| Compound | System | Method | Remark | Result |
|---|---|---|---|---|
| the reaction W(C6H6)* → W(cyclo[CCHCHCHCHCH])* + H* on Si-terminated tetragonal WSi2(112) | - | optB88-vdW//rev-vdW-DF2 | this method puts whole depositions too far uphill | ΔE_rxn (species adsorbed separately) -0.28 eV |
| elementary step MoO(HCl)NCl* → MoONCl* + HCl* on the Mo/N termination of β-Mo2N(001) | - | r2SCAN+rVV10//rev-vdW-DF2 | this method puts whole depositions too far uphill; a bond is so stretched that an adsorbate may be little more than its pieces | ΔE_rxn (species adsorbed separately) 0.02 eV |
| reaction AlH(EtCp)* → Al(EtCp)* + H* on Al/Ir-terminated IrAl(110) | - | rev-vdW-DF2 | this method puts whole depositions too far uphill | ΔE_rxn (species adsorbed separately) -0.51 eV |
| the reaction Ir(acac)(CO)2* + O* → Ir(CH3C(O)CC(CH3)O)(CO)2* + OH* on Ir(211) | acac: acetylacetonate | optB88-vdW//rev-vdW-DF2 | this method puts whole depositions too far uphill | ΔE_rxn (species adsorbed separately) -0.12 eV |
| dried amorphous SiO2, with strained, exposed Si and 1.4 free OH per nm² | reaction AsH3 → AsH2* + H* (with the H going to the surface's O, opening one of the surface's Si-O bonds), 1.45 nm² cell | optB88-vdW//r2SCAN+rVV10 | not checked against measurements; one patch of a glass that a learned potential made; the slab has a lower form | ΔE, separated reactants → adsorbed products -1.26 eV |
| CH2C(C)CH2* → CH2C(C)CH* + H* on Ru(10-11) | - | RPBE//rev-vdW-DF2 | not checked against measurements | ΔE_rxn (species adsorbed separately) 0.01 eV |
| bare molybdenum(110) | reaction MoOCl4 → MoOCl3* + Cl* at a full inhibitor layer of butanethiol (bound by BuSH → C4H9S* + ½ H2; 5.9 per nm²), less one molecule per cell,, supercell area of 1.54 nm² | rev-vdW-DF2//r2SCAN+rVV10 | not checked against measurements; the inhibitors move aside, over an unknown barrier | ΔE, separated reactants → adsorbed products -4.47 eV |
| otherwise clean Si(001)-2×1, with its top layer of Ge | reaction SiHCl* → SiCl* + H* (decomposition of an adsorbed fragment; the group's H moves to a surface Ge atom that is bonded to its site) bridging neighbouring atoms of two dimers in one row (Ge and Ge), 2.36 nm² cell | RPBE//r2SCAN+rVV10 | not checked against measurements; a state with two lone dangling bonds may have a lower, spin-polarized form; the initial surface has a lower form | Δ_rE -0.18 eV |
| amorphous HfO2 with 6.7 OH per nm² | reaction aniline → aniline* (which only swaps a proton with the surface), 1.19 nm² cell | r2SCAN+rVV10 | not checked against measurements; one patch of a glass that a learned potential made; other bonds change too; the step only swaps a proton, and leaves the molecule whole | ΔE, separated reactants → adsorbed products -1.37 eV |
| the reaction Al(CH3)2ClI* → Al(CH3)ClI* + CH3* on Al-terminated Al3Ta(110) | - | r2SCAN+rVV10//rev-vdW-DF2 | this method puts whole depositions too far uphill | ΔE_rxn (species adsorbed separately) -0.46 eV |
| CH2NH* → CH2* + NH* on Ru/Si-terminated RuSi(110) with the CsCl structure | - | rev-vdW-DF2 | not checked against measurements | ΔE_rxn (species adsorbed separately) 0.02 eV |
| SiCl2I* dissociation to SiCl2* + I* on the CoSi(100) surface exposing both Co and Si | - | RPBE//rev-vdW-DF2 | not checked against measurements | ΔE_rxn (species adsorbed separately) 0.22 eV |
| the reaction Al(N(CH3)2)Cl2* → Al(N(CH3)2)Cl* + Cl* on Al-terminated RuAl(100) | - | rev-vdW-DF2 | this method puts whole depositions too far uphill | ΔE_rxn (species adsorbed separately) 0.55 eV |
| reaction Al(Me-amd)(CH3)2* → Al(Me-amd)(CH3)* + CH3* on Ni(111) | Me-amd: N,N'-dimethylacetamidinate | optB88-vdW//rev-vdW-DF2 | this method puts whole depositions too far uphill | ΔE_rxn (species adsorbed separately) -0.32 eV |
| the reaction PO* → O* + P* on Al-terminated γ-TiAl(110) | - | rev-vdW-DF2 | not checked against measurements | ΔE_rxn (species adsorbed separately) -1.97 eV |
| 4H-SiC(0001), with one H on each top Si atom | reaction Si-H* + BuSH → Si-SBu* + H2 (BuSH = butanethiol), 0.98 nm² cell | optB88-vdW//r2SCAN+rVV10 | not checked against measurements; on the hexagonally stacked one of this polytype's two terraces | ΔE, separated reactants → adsorbed products -0.65 eV; reaction energy including product desorption, relative to the separated reactants -0.58 eV; gaseous product desorption energy 0.07 eV |